DFT results

formula & system & method & remark & result \\
\hline
Si3N4-on-GaN heterostructure with (1-100) substrate orientation & model's 2 Ga atoms bonded to three N and one H in the GaN in a stack & PBEsol on HSE06 geometries & atoms' shifts narrowly missed their lab check; one small model of the interface & mean initial-state Ga 2p binding-energy shift (relative to the mean line inside the GaN) 0.03 eV; lowest initial-state Ga 2p binding-energy shift (relative to the mean line inside the GaN) -0.18 eV; highest initial-state Ga 2p binding-energy shift (relative to the mean line inside the GaN) 0.23 eV \\
gaseous C2F4⁻ & doublet, anion of: tetrafluoroethylene & ωB97X-D3(BJ) & the ion is at best metastable & zero-point energy 0.482 eV; lowest harmonic wavenumber 101 cm-1; highest harmonic wavenumber 1276 cm-1 \\